Within DFT-r2SCAN, cubic Mn$_2$CoGe (manganese cobalt germanide) in F$\bar{4}$3m, No. 216 ([110], [001] shear strain component = +4.5%) (remark: doubtful: the run may have ended in a false, metastable or unconverged electronic or spin state) is found to have a density of states N(E) averaged over approximately E$_F$ ± 0.2 eV of 0.448 states/eV per atom, an average band velocity magnitude at E$_F$ of 4.347 10⁵ m/s, a spin polarization around the Fermi energy of -16.52 %, a max. atomic spin moment m$_s$ of 3.815 μ_B, an E(ε) − E(0) of 6.106 meV atom⁻¹ and a shear stress σ$_s$ of 3.240 GPa.